Calculated properties

When the Pd adatom on Pd/Si-terminated Fe2P-type Pd2Si(11-21) (top atoms shifted to the lowest form found in the cut's own cell) is calculated with DFT (r2SCAN) (remark: not checked against measurements; the crystal distorts easily, so it may depend on the cell; the path runs obliquely to this direction), the modulus of the imaginary normal-mode frequency at the saddle-point configuration, jump along [11-2] is 0.8 THz.